With r2SCAN+rVV10, we obtain for BCl3/GaN(10-10) with Ga–F capping on every top Ga and N–H capping on every top N (adsorbed as the whole molecule, 1.01 per square nanometre) (remark: at best metastable, as a reacted form is lower in r2SCAN+rVV10) a shortest nonbonded distance from B of the adsorbed species to F of the substrate surface of 2.65 Å and a largest change in B–Cl bond distance upon adsorption of 0.014 Å.